With PBEsol on HSE06 geometries, we obtain for an As substitutional paired with a Zn substitutional (AsSi–ZnSi) in elemental silicon (charge 0, spin 1/2, about Cs symmetry, nucleus: Si with 3 Si at 2.33 to 2.36 Å and 1 Zn at 2.41 Å, with the most spin, mean of 2 alike) (remark: the isotropic part lacks core polarization) a ²⁹Si isotropic hyperfine coupling constant of -45.2 MHz and an axial spin-dipolar term b of the ²⁹Si A-tensor (A∥ = a_iso + 2b) of -14.6 MHz.